Computed values

## ordered SrPtSb1.5As0.5 (Amm2)
r2SCAN results
ρ: 8.153 g/cc
mean nearest-neighbour (NN) spacing: 2.799 Å
unit cell dimension a: 4.957 Å
lattice parameter b: 4.661 Å
unit-cell edge length c: 17.73 Å
mean nearest-neighbour (NN) distance of arsenic for a coordination number of 3: 2.687 Å

## Hf2ZrPdNiCuAl3 (Pm)
r2SCAN results
ρ: 8.523 g/cc
mean nearest-neighbour (NN) spacing: 2.584 Å
unit cell dimension a: 6.584 Å
lattice parameter b: 3.905 Å
unit-cell edge length c: 6.616 Å
conventional unit cell angle β: 119.8 °

## Cu4La3SbO4S2Se2 (I4mm)
HSE06 results
ρ: 6.537 g/cc
mean nearest-neighbour (NN) spacing: 2.346 Å
unit cell dimension a: 5.590 Å
unit-cell edge length c: 17.53 Å
mean nearest-neighbour (NN) distance of antimony for a coordination number of 4: 2.133 Å
mean nearest-neighbour (NN) distance of lanthanum for a coordination number of 4: 2.406 Å

## In2Al3GaN2As4 (P1)
PBEsol results
ρ: 5.022 g/cc
mean nearest-neighbour (NN) spacing: 2.151 Å
unit cell dimension a: 6.532 Å
lattice parameter b: 6.532 Å
unit-cell edge length c: 6.622 Å
mean nearest-neighbor distance dNN(Al): 1.916 Å

## ordered Cd0.2Zn0.8Se0.7S0.1Te0.2 (C2)
r2SCAN results
ρ: 5.355 g/cc
mean nearest-neighbour (NN) spacing: 2.476 Å
unit cell dimension a: 5.807 Å
lattice parameter b: 29.22 Å
unit-cell edge length c: 5.805 Å
conventional unit cell angle β: 90.25 °

## ordered Cs1.5Rb0.5AgP0.5As0.5 (Pm)
HSE06 results
ρ: 4.669 g/cc
mean nearest-neighbour (NN) spacing: 3.076 Å
unit cell dimension a: 6.732 Å
lattice parameter b: 6.446 Å
unit-cell edge length c: 6.907 Å
conventional unit cell angle β: 107.0 °

## KLaYMnO5 (Imm2)
r2SCAN results
ρ: 5.142 g/cc
mean nearest-neighbour (NN) spacing: 2.210 Å
unit cell dimension a: 3.840 Å
lattice parameter b: 6.007 Å
unit-cell edge length c: 11.25 Å
mean nearest-neighbour (NN) distance of yttrium for a coordination number of 7: 2.368 Å

## SrCaCo4Ga3B (C2)
r2SCAN results
ρ: 5.880 g/cc
mean nearest-neighbour (NN) spacing: 2.278 Å
unit cell dimension a: 5.740 Å
lattice parameter b: 9.651 Å
unit-cell edge length c: 6.514 Å
conventional unit cell angle β: 114.1 °

## Mg2SnO4 (Pbam)
HSE06 results
ρ: 4.964 g/cc
mean nearest-neighbour (NN) spacing: 2.027 Å
unit cell dimension a: 5.143 Å
lattice parameter b: 9.816 Å
unit-cell edge length c: 3.066 Å
mean nearest-neighbour (NN) distance of magnesium for a coordination number of 6: 2.140 Å
experiment: Mg2SnO4 (Fd-3m): density 4.74 g/cm³

## MgLaInSiO6 (I-4)
r2SCAN results
ρ: 6.331 g/cc
mean nearest-neighbour (NN) spacing: 1.925 Å
unit cell dimension a: 5.301 Å
unit-cell edge length c: 7.508 Å
mean nearest-neighbour (NN) distance of lanthanum for a coordination number of 12: 2.679 Å
mean nearest-neighbour (NN) distance of indium for a coordination number of 12: 2.661 Å

## ordered Cd0.25Zn0.125Hg0.625S0.25Te0.75 (Cm)
r2SCAN results
ρ: 6.909 g/cc
mean nearest-neighbour (NN) spacing: 2.654 Å
unit cell dimension a: 12.63 Å
lattice parameter b: 8.992 Å
unit-cell edge length c: 8.987 Å
conventional unit cell angle β: 90.15 °

## YAgIn (P-62m)
PBEsol results
ρ: 7.684 g/cc
mean nearest-neighbour (NN) spacing: 2.909 Å
unit cell dimension a: 7.646 Å
unit-cell edge length c: 3.990 Å
mean nearest-neighbour (NN) distance of yttrium for a coordination number of 11: 3.213 Å

## Be4Sn4P4Bi3Sb (P1)
HSE06 results
ρ: 5.938 g/cc
mean nearest-neighbour (NN) spacing: 2.356 Å
unit cell dimension a: 7.060 Å
lattice parameter b: 7.068 Å
unit-cell edge length c: 8.203 Å
mean nearest-neighbour (NN) distance of bismuth for a coordination number of 2: 2.542 Å

## Cu3AgN4C4O4 (P-1)
rev-vdW-DF2 results
remark: doubtful
ρ: 3.370 g/cc

## VZnPt7 (Imm2)
r2SCAN results
ρ: 18.45 g/cc
mean nearest-neighbour (NN) spacing: 2.675 Å
unit cell dimension a: 3.832 Å
lattice parameter b: 8.400 Å
unit-cell edge length c: 8.285 Å
mean nearest-neighbour (NN) distance of zinc for a coordination number of 12: 2.765 Å

## Sr4Pt4InGaSn6 (P1)
PBEsol results
ρ: 8.825 g/cc
mean nearest-neighbour (NN) spacing: 2.830 Å
unit cell dimension a: 6.149 Å
lattice parameter b: 8.741 Å
unit-cell edge length c: 8.742 Å
mean nearest-neighbour (NN) distance of indium for a coordination number of 3: 2.801 Å

## MgIn5O8 (F-43m)
r2SCAN results
ρ: 6.344 g/cc
mean nearest-neighbour (NN) spacing: 2.136 Å
unit cell dimension a: 9.128 Å
mean nearest-neighbour (NN) distance of indium for a coordination number of 4: 2.193 Å

## ordered Cd0.5Zn0.5Te0.25S0.75 (Cm)
PBEsol results
ρ: 5.008 g/cc
mean nearest-neighbour (NN) spacing: 2.436 Å
unit cell dimension a: 27.80 Å
lattice parameter b: 4.066 Å
unit-cell edge length c: 7.023 Å
conventional unit cell angle β: 104.6 °

## Nb4Pd5Pt (Amm2)
r2SCAN results
ρ: 11.45 g/cc
mean nearest-neighbour (NN) spacing: 2.786 Å
unit cell dimension a: 3.990 Å
lattice parameter b: 3.988 Å
unit-cell edge length c: 20.03 Å
mean nearest-neighbour (NN) distance of platinum for a coordination number of 12: 2.820 Å

## Zr2Pt2S6TeSe (Cm)
r²SCAN+D3(BJ) results
ρ: 6.057 g/cc
mean nearest-neighbour (NN) spacing: 2.516 Å
unit cell dimension a: 23.63 Å
lattice parameter b: 3.677 Å
unit-cell edge length c: 6.367 Å
conventional unit cell angle β: 105.6 °

## Pd4CuAgSn8 (C2/m)
PBEsol results
ρ: 8.719 g/cc
mean nearest-neighbour (NN) spacing: 2.689 Å
unit cell dimension a: 18.37 Å
lattice parameter b: 4.316 Å
unit-cell edge length c: 7.496 Å
conventional unit cell angle β: 97.65 °

## Pd2Au4In5Sn3 (P1)
PBEsol results
ρ: 10.44 g/cc
mean nearest-neighbour (NN) spacing: 2.724 Å
unit cell dimension a: 7.000 Å
lattice parameter b: 7.078 Å
unit-cell edge length c: 7.721 Å
mean nearest-neighbour (NN) distance of tin for a coordination number of 5: 2.793 Å

## BaSrUNiO6 (F-43m)
PBEsol results
ρ: 7.494 g/cc
mean nearest-neighbour (NN) spacing: 2.200 Å
unit cell dimension a: 8.181 Å
mean nearest-neighbour (NN) distance of barium for a coordination number of 12: 2.892 Å
mean nearest-neighbour (NN) distance of strontium for a coordination number of 12: 2.892 Å

## CaMg2CdTeSe3 (Immm)
PBEsol results
ρ: 4.934 g/cc
mean nearest-neighbour (NN) spacing: 2.761 Å
unit cell dimension a: 5.722 Å
lattice parameter b: 5.875 Å
unit-cell edge length c: 11.33 Å
mean nearest-neighbour (NN) distance of selenium for a coordination number of 6: 2.863 Å

## FeZn2Al3Ga3 (P-62m)
r2SCAN results
ρ: 5.885 g/cc
mean nearest-neighbour (NN) spacing: 2.526 Å
unit cell dimension a: 7.083 Å
unit-cell edge length c: 3.096 Å
mean nearest-neighbour (NN) distance of aluminum for a coordination number of 8: 2.657 Å
mean nearest-neighbour (NN) distance of gallium for a coordination number of 8: 2.734 Å

## In6GaB3P4As6 (C2)
r2SCAN results
ρ: 5.183 g/cc
mean nearest-neighbour (NN) spacing: 2.358 Å
unit cell dimension a: 5.511 Å
lattice parameter b: 28.80 Å
unit-cell edge length c: 5.510 Å
conventional unit cell angle β: 90.45 °

## Ti4CdCu (Pmmn)
r2SCAN results
ρ: 6.097 g/cc
mean nearest-neighbour (NN) spacing: 2.760 Å
unit cell dimension a: 3.009 Å
lattice parameter b: 10.68 Å
unit-cell edge length c: 6.229 Å
mean nearest-neighbour (NN) distance of copper for a coordination number of 12: 2.848 Å

## Mo3MnRu2 (P4/mmm)
r2SCAN results
ρ: 10.29 g/cc
mean nearest-neighbour (NN) spacing: 2.708 Å
mean nearest-neighbour (NN) distance of molybdenum for a coordination number of 14: 2.902 Å

## NbCr2Se2S4 (Cm)
r²SCAN+rVV10 results
ρ: 4.558 g/cc
mean nearest-neighbour (NN) spacing: 2.392 Å
unit cell dimension a: 12.97 Å
lattice parameter b: 3.429 Å
unit-cell edge length c: 8.270 Å
conventional unit cell angle β: 106.9 °

## ordered Al2Se0.5S2.5 (Cm)
r²SCAN+D3(BJ) results
ρ: 2.879 g/cc
mean nearest-neighbour (NN) spacing: 2.289 Å
unit cell dimension a: 18.65 Å
lattice parameter b: 3.625 Å
unit-cell edge length c: 5.922 Å
conventional unit cell angle β: 90.80 °

## Ga4BiSb3S8 (R-3m)
r2SCAN results
ρ: 5.103 g/cc
mean nearest-neighbour (NN) spacing: 2.810 Å
unit cell dimension a: 7.987 Å
unit-cell edge length c: 19.61 Å
mean nearest-neighbour (NN) distance of bismuth for a coordination number of 6: 2.840 Å
mean nearest-neighbour (NN) distance of antimony for a coordination number of 6: 2.795 Å

## ordered Cu2NiSi0.5Ge0.5O5 (Cm)
r2SCAN results
ρ: 5.092 g/cc
mean nearest-neighbour (NN) spacing: 1.795 Å
unit cell dimension a: 9.435 Å
lattice parameter b: 6.255 Å
unit-cell edge length c: 7.961 Å
conventional unit cell angle β: 118.6 °